DFT-HSE06 gives F on O's site next to Ti on Hf's site in HfO2 (Pca21) (charge -1, spin 1, on the O site with 3 Hf at a mean 2.10 Å, about C1 symmetry, nucleus: O with 3 Hf at 2.10 to 2.16 Å and 1 Ti at 2.19 Å, 2.19 Å from the atom with the most spin) (remark: the electron may be partly the host's own; the sign means little, as η is near 1) a ¹⁷O quadrupolar coupling constant CQ of -1.16 MHz and a η_EFG of 0.94.
r2SCAN on HSE06 geometries gives F on O's site next to La on Al's site in α-Al2O3 (R-3c) (charge 0, spin 1/2, about C1 symmetry, nucleus: O with 4 Al at 1.86 to 2.07 Å, 2.03 Å from the atom with the most spin) (remark: this charge is never the stable one) a ¹⁷O quadrupolar coupling constant CQ of 2.62 MHz and a N↑ − N↓ in the atom's Voronoi cell of 0.073 electrons.
r2SCAN on HSE06 geometries predicts that Ni substituting for Zr (Ni_Zr) in monoclinic ZrO2 (charge +1, spin 1/2, about C1 symmetry, nucleus: O with 3 Zr at 2.05 to 2.19 Å, 2.83 Å from the atom with the most spin) (remark: a lower, rearranged state exists) has a ¹⁷O quadrupolar coupling constant CQ of 0.91 MHz and a N↑ − N↓ in the atom's Voronoi cell of 0.038 electrons.
r2SCAN on HSE06 geometries gives the complex formed by Si substituting for Hf and Ta substituting for Hf (Si_Hf–Ta_Hf) in HfZrO4 (Pc) (polar orthorhombic phase, Hf and Zr in alternate (001) planes, charge 0, spin 1/2, about C1 symmetry, nucleus: O with 1 Ta at 1.95 Å and 2 Zr at 2.03 to 2.11 Å, 1.95 Å from the atom with the most spin) (remark: this charge is never the stable one) a ¹⁷O quadrupolar coupling constant CQ of 1.51 MHz and a N↑ − N↓ in the atom's Voronoi cell of 0.015 electrons.